Calculated properties

Within r2SCAN+U+rVV10, CrYF6 (space group C2/m) is found to have a gap slope with pressure of 19.2 meV/GPa, a calculated gap slope with log volume of -0.71 eV, a calculated least direct gap slope with log volume of -0.10 eV, a log moment slope with log volume of 0.02 and a hydrostatic bulk modulus of 36.8 GPa.